Computed values

According to r²SCAN+rVV10, MgCa₂TeSe₂ (Immm, #71) has a mean atomic volume of 25.9 Å^3/atom. According to r2SCAN meta-GGA, a SnPtNi(0001) slab (P6₃/mmc, #194) (spin-restricted) has a surface energy of 0.89 J/m^2. At the r²SCAN, against HSE06's band edges level, H in an interstitial position in Be₁₂GeSi₈B₃C₉N₃ (P6₃cm, #185) shows a ΔE_form(H_i, q = +1) at the VBM of 2.50 eV. According to r2SCAN meta-GGA, K2Si4O9 (P63/m) has a bulk modulus of 101 GPa. According to the study of a defect (r²SCAN, against HSE06's band edges), H in an interstitial position in wollastonite (CaSiO₃) (P1̄, #2) has a defect formation energy at mid-gap under the most favorable growth conditions of 1.07 eV. At the r2SCAN meta-GGA level, Ti₄GdC₂O₄ (Cmc2₁, #36) shows a modulus of elasticity in shear of 141 GPa and an E-modulus of 345 GPa. According to r2SCAN meta-GGA, AlMn₃C (Pm3̄m, #221) has a net magnetization of 0.00 μ_B/atom. Experimentally, AlMn3C (Pm-3m) has a saturation moment per atom of 0.756 μB. According to HSE06 hybrid DFT, BiGd₃O₆ (R3̄, #148) has a theoretical bandgap of 4.21 eV.